Calculated properties

4-layer WSe$_{2}$ slab in the AbA CaC AcA CaC stacking configuration, sites labeled bottom to top, uppercase for anions and lowercase for cations
functional: HSE06 on r2SCAN+rVV10 geometries
remark: not checked against measurements
avg. ESP at layer 2 atoms minus avg. ESP at layer 1 atoms (bottom-up numbering): 52.1 mV
avg. ESP at layer 3 atoms minus avg. ESP at layer 2 atoms (bottom-up numbering): 0.4 mV
avg. ESP at layer 4 atoms minus avg. ESP at layer 3 atoms (bottom-up numbering): -7.5 mV

3-layer stack of BN in Ab Ca Ab stacking, sites labeled bottom to top, uppercase for anions and lowercase for cations
functional: rev-vdW-DF2 with spin-orbit coupling
remark: not checked against measurements
avg. ESP at layer 2 atoms minus avg. ESP at layer 1 atoms (bottom-up numbering): -104.2 mV
avg. ESP at layer 3 atoms minus avg. ESP at layer 2 atoms (bottom-up numbering): 104.2 mV

5-layer stack of MoS2 in AbA BcB CaC AcA BaB stacking, sites labeled bottom to top, uppercase for anions and lowercase for cations
functional: r2SCAN+rVV10
remark: not checked against measurements
avg. ESP at layer 2 atoms minus avg. ESP at layer 1 atoms (bottom-up numbering): -47.1 mV
electron transfer into layer 2 from the underlying layer 1: 1.69 ×10¹² cm⁻²
avg. ESP at layer 3 atoms minus avg. ESP at layer 2 atoms (bottom-up numbering): -56.5 mV
electron transfer into layer 3 from the underlying layer 2: 1.78 ×10¹² cm⁻²
avg. ESP at layer 4 atoms minus avg. ESP at layer 3 atoms (bottom-up numbering): -0.3 mV
electron transfer into layer 4 from the underlying layer 3: 0.00 ×10¹² cm⁻²

a 5-layer stack of WS2 in AbA CaC AcA CaC AcA stacking, sites lettered from the bottom, anions in capitals
functional: HSE06 on r2SCAN+rVV10 geometries
remark: not checked against measurements
avg. ESP at layer 2 atoms minus avg. ESP at layer 1 atoms (bottom-up numbering): 54.6 mV
avg. ESP at layer 3 atoms minus avg. ESP at layer 2 atoms (bottom-up numbering): 0.0 mV
avg. ESP at layer 4 atoms minus avg. ESP at layer 3 atoms (bottom-up numbering): -0.2 mV
avg. ESP at layer 5 atoms minus avg. ESP at layer 4 atoms (bottom-up numbering): -6.2 mV